DFT results

B27 TiSi, Ta replacing Ti, 25% Ta-doped by DFT (PBE) (remark: doubtful: the average over energy may be far from the value at the Fermi level itself, and can even change the other way) => density of states within about 0.4 eV of the Fermi level 0.456 states/eV per atom
hcp Li (P63/mmc), Ga substituting for Li, 1 in 36 by revPBE => density of states within about 0.4 eV of the Fermi level 0.442 states/eV per atom
Ta$_2$TiCN$_2$ (Pm, no. 6), B replacing C, 16.7% B-doped by r2SCAN meta-GGA => density of states within about 0.4 eV of the Fermi level 0.380 states/eV per atom
CeNi2GaP (Fmm2) by DFT (PBE) => density of states within about 0.4 eV of the Fermi level 1.537 states/eV per atom
FeCoNi (P3m1, no. 156), Zn replacing Fe, 1 of 9 replaced by r2SCAN meta-GGA => density of states within about 0.4 eV of the Fermi level 0.911 states/eV per atom, spin polarisation near the Fermi level -69.59 %, net spin moment of the cell 45.14 μB, largest spin moment on one atom 2.898 μB
TaNbAl6 (C2/m) by DFT-LDA => density of states within about 0.4 eV of the Fermi level 0.168 states/eV per atom
ZrTiSi$_4$ (Amm2, no. 38), neutral Ti-site vacancy, supercell of 30 atoms by DFT-LDA => density of states within about 0.4 eV of the Fermi level 0.266 states/eV per atom
In3P2As (I4/mmm) by DFT (PBEsol) => density of states within about 0.4 eV of the Fermi level 0.469 states/eV per atom
rock-salt GeC (Fm-3m), B substituting for C, 1 in 16 by r2SCAN meta-GGA => density of states within about 0.4 eV of the Fermi level 0.327 states/eV per atom
Ba$_4$FeNiO$_8$ (Pc, no. 7), neutral O-site vacancy (site 8 of 8), supercell of 28 atoms by r2SCAN+rVV10 => density of states within about 0.4 eV of the Fermi level 0.185 states/eV per atom, spin polarisation near the Fermi level -17.97 %, net spin moment of the cell 13.85 μB, largest spin moment on one atom 2.833 μB
Ta$_3$VZr$_4$C$_4$N$_4$ (P3m1, no. 156), W replacing Ta, 1 of 6 replaced by r2SCAN meta-GGA => density of states within about 0.4 eV of the Fermi level 0.561 states/eV per atom
MgIn (Cmmm, no. 65), Cd replacing Mg, -2% biaxial strain in the (110) plane (cubic {100}), 1 in 16 substituted by DFT (PBE) => density of states within about 0.4 eV of the Fermi level 0.410 states/eV per atom